{"formula": "As1 N6 Sb1", "sg": "R3", "case": "+1.5% strain applied along the [11-20] axis", "xc": "PBEsol+D3(BJ)", "calculated band-gap energy [eV]": 0.76}
{"formula": "Ca2 Co1 N1 Pt1", "sg": "P4/mmm", "xc": "HSE06", "calculated band-gap energy [eV]": 0.00}